{"compound": "SiCl2 adsorbate on a clean RuAl(110) substrate", "system": "molecular adsorption, coverage 1.00 nm⁻²", "method": "vdW-DF2", "remark": "the same calculation in r2SCAN+rVV10 missed its lab check; at best metastable, as a reacted form is lower in r2SCAN+rVV10", "adsorbate binding energy E_b (more negative = stronger binding) [eV]": -2.30}
{"compound": "Si(OH)3-NH2 + 2 HF reaction in water (Si–N cleavage, silicon nitride cluster model)", "system": "3 additional explicit water molecules, 1 M preassociated etchant, associative pathway", "method": "PBE0-D3(BJ)/SMD//B3LYP-D4", "remark": "this method missed its lab check", "free energy of the pre-reaction complex with respect to the isolated reactants at 25 °C [kJ/mol]": -13.9, "ΔG‡(TS1) vs. separated reactants (Si–F formation + H transfer, 25 °C) [kJ/mol]": 0.9, "Gibbs free energy of the intermediate (adduct) relative to the separated reactants at 25 °C [kJ/mol]": -42.1, "Gibbs energy at 25 °C of the second transition state, where the silicon–nitrogen bond breaks, referenced to infinitely separated reactants [kJ/mol]": -23.4, "Gibbs free energy of the product complex relative to the separated reactants at 25 °C [kJ/mol]": -76.6}
{"compound": "ZnO (wurtzite), Ca content 33.3% of cation sites", "system": "relaxed lattice parameters and positions (zero stress), one Zn32Ca16O48 SQS, no configurational averaging", "method": "DFT-LDA", "remark": "not checked against measurements", "unit-cell dimension a [Å]": 3.376, "c [Å]": 5.152}
{"compound": "gas-phase dissociative electron attachment e⁻ + MoCl4(NMe2) → MoCl4 + NMe2⁻", "method": "PBE0-D3(BJ)//ωB97X-D3(BJ)", "remark": "not checked against measurements", "thermodynamic threshold (T = 0 K) [eV]": 1.32}
{"compound": "ferroelectric LiTaO3", "space_group": "R3c", "system": "Na on Li's site", "method": "r²SCAN", "remark": "this charge state isn't settled", "Bader charge of the Na atom in charge state +4 [e]": 0.87, "Bader charge of the Na atom in charge state +3 [e]": 0.88, "Bader charge of the Na atom in charge state 0 [e]": 0.86}
{"compound": "GaN", "system": "Si_N center, [defect] = 1×10²⁰ cm⁻³, q = -1, ignoring scattering from mobile carriers", "method": "PBEsol (partly with r²SCAN force constants) + T-matrix and Boltzmann transport", "remark": "the same calculation in r2SCAN missed its lab check on dopants that give free carriers; the defect's scattering is probably a little low; the change in the bonds probably reaches beyond the atoms calculated", "300 K lattice thermal conductivity k_⊥c [W/m·K]": 116, "κ_L ∥ c at 300 K [W/m·K]": 117}
{"compound": "Al–N bond cleavage in Al(OH)2(H2O)-NHAl(OH)2(H2O) (a cluster model of AlN) by HCl in aqueous solution", "system": "3 more waters included explicitly, 1 mol dm⁻³ etchant with its components already associated, metal first takes up the new ligand", "method": "ωB97M-V/SMD//B3LYP-D4", "remark": "this method missed its lab check; the change with temperature is unreliable; the metal has fewer neighbors than in many solids, so may react far more easily than its film; the metal may hold too few waters; ωB97M-V's barriers on metals are below measured ones; forms with a further bridge, which can be much lower, were left out", "effective activation Gibbs energy at 80 °C (maximum rise above the lowest preceding minimum, reactants included) [kJ/mol]": 53.4, "log10 of the pseudo-first-order Eyring rate constant per bond in s⁻¹ at 80 °C and 1 mol/L preassociated etchant": 5.0}
{"compound": "adsorbate-free W(110)", "system": "F atom (bonded to C; one of 5 alike) of intact adsorbed hexafluoroacetylacetone (enol), coverage = 0.88/nm2", "method": "r²SCAN ΔSCF on r²SCAN+rVV10 geometries", "remark": "its lab check passed, but had no case like this", "binding energy of the F 1s photoemission line (zero at the Fermi level, calibrated using one measured line) [eV]": 687.43}
{"compound": "amorphous Si3N4 with 4.3 NH2 and 4.3 NH per nm², carrying the product of Ru(dmbd)(CO)3 → Ru(dmbd)(CO)2* + CO", "system": "H2 adsorbed, A = 1.16 nm² per cell", "method": "ωB97M-V//r²SCAN+rVV10", "remark": "not checked against measurements; one patch of a glass that a learned potential made; the slab has a lower form", "adsorption energy for molecular (undissociated) adsorption, negative if favourable [eV]": -0.10}
{"compound": "amorphous gallium zinc oxide with an atomic Ga:Zn ratio of 1:2", "system": "Ga atom (bonded to 4 O; 3.67 Å from the defect) (the lower in coupling of 2 such) at an O vacancy holding one H (charge -1; as H on metal; the missing O was bonded to 2 Ga and 2 Zn; nearest metals Ga at 1.8 Å, Zn at 2.6 Å, Zn at 2.8 Å, Zn at 3.3 Å and Zn at 3.4 Å)", "method": "LAK on r²SCAN geometries", "remark": "such values missed their lab check; a learned potential made the glass; metals trap two of the electrons, and in HSE06 such forms are almost never as stable as charge +1; includes a lasting rearrangement of the glass", "gallium-71 quadrupolar coupling C_Q [MHz]": -11.3}
{"compound": "amorphous SiO2 bearing 4.1 silicon-bound CH3 groups per square nanometer", "system": "reacted CF2 (turned into CHF2 (with H from the slab, on C)), coverage = 0.69/nm2", "method": "r²SCAN on r²SCAN+rVV10 geometries", "remark": "one small patch, and a learned potential made the glass; other products may be lower", "change in the vacuum energy level from the adsorbate-free to the adsorbate-covered surface [eV]": 0.33}
{"compound": "gaseous AlH2(NMe3)", "system": "name: dihydrido(trimethylamine)aluminium", "method": "ωB97M-V without VV10//ωB97X-D3(BJ)", "μ_tot [D]": 5.27}
{"compound": "one Ir atom on free-standing monolayer 1T-SnS2 with one S vacancy in the upper face", "system": "at its deepest site", "method": "r²SCAN+rVV10", "atom height above the monolayer mid-plane [Å]": -0.78, "electrons lost by Ir according to Bader charge analysis [e]": -0.17, "Hirshfeld spin moment of Ir [Bohr magnetons]": 0.30, "spin moment of the whole cell (N↑ − N↓) [Bohr magnetons]": 1, "closest Ir–S distance [Å]": 2.35, "closest Ir–Sn distance [Å]": 2.52}
{"compound": "Al3Sc", "space_group": "Pm-3m", "system": "free-standing 1.18 nm thick (111) film, 5 atomic layers, with 3.5 H atoms/nm² adsorbed in an ordered layer on the top face, 300 K, current along [10-1]", "method": "RPBE on rescaled r²SCAN geometries", "remark": "not checked against measurements", "ballistic conductance per unit width at E − E_F = -0.2 eV [G₀/nm]": 5.32, "ballistic conductance per unit width at E − E_F = -0.1 eV [G₀/nm]": 4.87, "ballistic conductance per unit width at E − E_F = +0.1 eV [G₀/nm]": 5.56, "ballistic conductance per unit width at E − E_F = +0.2 eV [G₀/nm]": 5.51}
{"compound": "amorphous indium zinc oxide with an atomic In:Zn ratio of 1:5", "system": "O atom (neighbours Zn at 1.90 Å (which has 4 O), Zn at 1.92 Å (4 O), Zn at 1.96 Å (4 O), In at 2.22 Å (5 O)), sample 1, generated by quenching, no defect introduced", "method": "r²SCAN ΔSCF", "remark": "not checked against measurements; a learned potential made the glass", "XPS chemical shift ΔE_b of the O 1s level relative to its mean in the defect-free film [eV]": 0.65}
{"compound": "isolated neutral Sc–As atom pair", "system": "lowest electronic state found, relative to the separated-atom limit", "method": "scalar-relativistic r²SCAN", "remark": "not checked against measurements", "interaction potential at an internuclear distance of 2 Å [eV]": -1.916, "interaction potential at an internuclear distance of 2.2 Å [eV]": -2.748}
{"compound": "gas-phase dissociative ionization e⁻ + GaMe(NCO) → Ga(NCO)⁺ + CH3 + 2 e⁻", "method": "CCSD(T)//ωB97X-D3(BJ)", "remark": "not checked against measurements", "thermodynamic threshold (T = 0 K) [eV]": 10.76}
{"compound": "H-terminated Si(001)-(2×1) except at the reaction site", "system": "reaction GeH2* → Ge* + H2(g) (elimination from an adsorbed fragment; the group's H leaves with one of its own H atoms) bridging neighbouring atoms of two dimers in one row (Si and Si), A = 2.36 nm² per surface cell", "method": "HSE06-D3(BJ)//r²SCAN+rVV10", "remark": "not checked against measurements", "energy change of reaction, final state = separated products [eV]": 0.71, "energy change of reaction up to the adsorbed products [eV]": 0.67, "energy needed to release the adsorbed product into the gas phase [eV]": 0.04}
{"compound": "CHCHCHCCH/NiSi(010) (Ni/Si-terminated, axis convention b < a < c)", "method": "optB88-vdW//rev-vdW-DF2", "remark": "the same calculation in rev-vdW-DF2 missed its lab check", "formation energy (reference species: CH4(g), H2(g)) [eV]": 5.11}
{"compound": "amorphous 2:2:1 indium-gallium-zinc oxide", "system": "Ga atom (bonded to 4 O; 2.99 Å from the defect) at interstitial H (charge -1; as a hydroxyl; nearest metals Zn at 2.5 Å, Ga at 2.5 Å, In at 2.7 Å, Ga at 2.8 Å and Ga at 2.8 Å)", "method": "r²SCAN", "remark": "such values missed their lab check; a learned potential made the glass; metals trap two of the electrons, and in HSE06 such forms are almost never as stable as charge +1", "gallium-71 quadrupolar coupling C_Q [MHz]": -13.0, "asymmetry parameter η of the electric field gradient tensor": 0.37}
{"compound": "Al7BN8", "space_group": "Cm", "system": "Hf_Al center, ordered alloy, Wyckoff position 4b, coordinated by 4 N at an average distance of 1.90 Å", "method": "HSE", "remark": "a lower state may be missing; this method missed its lab check on levels", "ZPL position for hole capture by a center of charge 0 [eV]": 3.74, "d_FC (hole capture, initial charge state 0) [eV]": 1.06, "average phonon energy for hole capture in charge state 0 [meV]": 82, "lower bound on the electron–phonon coupling strength (Huang–Rhys S) for hole capture at defect charge 0": 12.8, "classical barrier ΔE_b for non-radiative hole capture in the 0 charge state [eV]": 1.70, "luminescence band maximum for radiative capture of a hole by the defect with charge 0 [eV]": 2.68}
{"compound": "the gas-phase reaction SiI3OH → SiI2O + HI", "method": "r²SCAN-D4//PBE0-D3(BJ)", "remark": "the same calculation in ωB97M-V missed its lab check on main-group barriers; the saddle lies below the separated products", "ΔH‡_298 (single step) [kJ/mol]": 212.9}
{"compound": "reaction 31/2 [NiCl2]2(g) + 55/4 SiH4(g) → Ni31Si12(s) + 7/4 SiCl4(g) + 55 HCl(g)", "method": "ωB97M(2) with measured sublimation enthalpies and rev-vdW-DF2's formation energy of the solid", "remark": "the same calculation in ωB97M-V missed its lab check", "ΔH(298 K) of reaction [eV]": -39.98}
{"compound": "GaN (wurtzite), Nd content 4.17% of cation sites", "system": "relaxed lattice parameters and positions (zero stress), one Ga46Nd2N48 SQS, no configurational averaging", "method": "DFT-LDA", "remark": "not checked against measurements", "thickness-extensional coupling factor squared, k_t² [%]": 2.1}
{"compound": "low-density amorphous InGaZnO4 (5.24 g/cm³)", "system": "24 Ga atoms, sample 4, generated by quenching, no defect introduced", "method": "r²SCAN", "remark": "not checked against measurements; a learned potential made the glass", "σ of the initial-state Ga 1s CLS over atoms [eV]": 0.22, "minimum initial-state Ga 1s binding energy shift relative to the mean [eV]": -0.34, "maximum initial-state Ga 1s CLS (site BE minus the atoms' mean BE) [eV]": 0.44}
{"compound": "gaseous GeFCl⁺", "system": "doublet, cation of: chlorofluorogermylene", "method": "ωB97X-D3(BJ)", "Ge Hirshfeld charge [e]": 0.93, "F Hirshfeld charge [e]": -0.10, "Cl Hirshfeld charge [e]": 0.17, "Ge Hirshfeld spin population": 0.60, "F Hirshfeld spin population": 0.13, "Cl Hirshfeld spin population": 0.27}
{"compound": "Ir(111) with one fcc-bound O atom per four top-layer Ir atoms (2×2 periodicity)", "system": "surface Ir atom (bonded to 9 Ir, and to 2 Si of the adsorbate; 1.3 Å below the adsorbate-free surface's top heavy atom) beside reacted Si2H6 (split into HOSi (with O from the slab, on Ir), 4 × H (on Ir) and SiH (on Ir and O)), coverage = 0.98/nm2", "method": "r²SCAN on r²SCAN+rVV10 geometries", "remark": "other products may be lower", "ground-state Bader charge of Ir [e]": -0.08, "net Bader charge of the core-ionized iridium atom, core-hole charge included [e]": -0.23}
{"compound": "aluminum substituted on the hafnium site at the 180° domain wall on (010) in ferroelectric Pca2_1 Hf0.5Zr0.5O2", "system": "defect in charge state -1 at (0, 0, 0) of the nonpolar parent phase's cell, one per 53 Å² of wall, cations ordered in alternate (001) layers, tetragonal pattern conserved, polar layers in registry", "method": "HSE06 on r²SCAN+rVV10 geometries", "remark": "not checked against measurements; the wall slides freely from some places; the wall is held partway through a step, so it depends on the defects' spacing; uncorrected for its images' field, which can attract the wall", "binding energy of the defect to the domain wall, positive for attraction [eV]": 0.336}
{"compound": "monoclinic HfO2", "system": "Ru_Hf center, lowest-energy configuration for each charge state", "method": "DD-r²SCAN", "remark": "the supercell may bias an open shell's anisotropy; not checked against measurements", "lowest eigenvalue of the elastic dipole tensor in charge state 0 (positive for lattice expansion) [eV]": -10.4, "intermediate eigenvalue of the elastic dipole tensor in charge state 0 (positive for lattice expansion) [eV]": -2.0, "elastic dipole tensor, max. principal value (q = 0, > 0 for expansion) [eV]": 1.4}
{"compound": "Zn(C2H5)(dmap) adsorbed on Ni(111)", "system": "dmap: 1-dimethylamino-2-propoxide", "method": "detailed balance with unit sticking on optB88-vdW//rev-vdW-DF2", "remark": "the same calculation in rev-vdW-DF2 missed its lab check on binding energies", "log10(k_d/s⁻¹) for desorption at 200 °C": -6.4, "log10(k_d/s⁻¹) for desorption at 300 °C": -2.1, "log10(k_d/s⁻¹) for desorption at 400 °C": 1.0}
{"compound": "ethylenediamine adsorbed on bare Cu(111)", "system": "molecular adsorption, coverage 1.14 nm⁻²", "method": "r²SCAN+rVV10", "shortest bond length between an N atom of the adsorbate and an Cu atom of the surface [Å]": 2.11, "maximum adsorption-induced C–N bond length change [Å]": 0.014}
{"compound": "Si DB backed by three Si atoms near the Si(001)/Si2N2O interface", "system": "1.0 Å into the Si from interface 2, total charge 0, reaction: Si• + H2 → Si-H + H", "method": "HSE", "remark": "one path at one site in one model; the released atom ends up bonded, not free; an end point may not be fully relaxed; this method missed its lab check", "ΔE_IS vs. DB⁰ + H2(g) [eV]": 0.63, "transition-state energy relative to the isolated neutral dangling bond and gas-phase H2 [eV]": 1.46, "asymptotic reaction energy (separated reactants to separated products) [eV]": 1.24}